{"formula": "In2Ga3Al2P7", "sg": "R3m", "case": "+0.75% uniaxial strain along [1-100]", "xc": "HSE06 hybrid DFT", "theoretical lowest direct bandgap [eV]": 1.929}
{"formula": "SiH8", "sg": "I-4m2", "case": "at 1 GPa", "xc": "GW (G0W0 from r²SCAN)", "theoretical lowest direct bandgap [eV]": 10.92}
{"formula": "Mg2Hg4SSe5", "sg": "P3m1", "case": "-3% biaxial strain in the (0001) plane", "xc": "HSE06 hybrid DFT", "theoretical lowest direct bandgap [eV]": 0.392}
{"formula": "CI₄", "sg": "No. 121", "xc": "HSE06+D3", "theoretical lowest direct bandgap [eV]": 2.167}
{"formula": "Cd₄Mg₂Se₅S", "sg": "No. 1", "case": "on the lattice of Mg2Hg4Se5S", "xc": "TASK", "theoretical lowest direct bandgap [eV]": 2.723}
{"formula": "C₆H₆IP", "sg": "No. 11", "xc": "rVV10", "theoretical lowest direct bandgap [eV]": 2.698}
{"formula": "C₅H₃IN₂O₂", "sg": "No. 1", "case": "at 4 GPa", "xc": "DD-r²SCANH+SOC", "theoretical lowest direct bandgap [eV]": 2.911, "median ħω of optical transitions [eV]": 7.781}
{"formula": "As₂Se₃", "sg": "No. 12", "case": "-1% uniaxial strain along [010]", "xc": "PBE0", "theoretical lowest direct bandgap [eV]": 1.643, "expt.": "unstrained As2Se3 (phase not stated): smallest direct gap 2.0 eV (single crystal, 300 K, optical absorption)"}